Computed values

| formula | symmetry | system | method | result |
|---|---|---|---|---|
| CaGe2O5 | P-1 | +3% uniaxial strain along [010], other dimensions held | DFT (PBE) | mean nearest-neighbor separation 1.873 Å; minimum first-shell coordination distance d_min of O 1.786 Å; maximum first-shell O–neighbour separation r_max 2.007 Å |
| Hg6SSe2Te3 | P3m1 | +1.8% shear, axes [0001] and [1-100] | r2SCAN meta-GGA | mean nearest-neighbor separation 2.707 Å; minimum first-shell coordination distance d_min of Te 2.800 Å; maximum first-shell Te–neighbour separation r_max 2.843 Å |
| Cd4Zn2SSe5 | P3m1 | biaxially strained by -1.5% in the (0001) plane, cell otherwise fixed | r2SCAN meta-GGA | mean nearest-neighbor separation 2.507 Å; minimum first-shell coordination distance d_min of Zn 2.433 Å; maximum first-shell Zn–neighbour separation r_max 2.492 Å |
| gallium fluoride | R-3c | lattice fixed to that of AlF3 | DFT (PBE) | mean nearest-neighbor separation 1.910 Å; average distance from the Ga site to its 6 nearest neighbors 1.910 Å |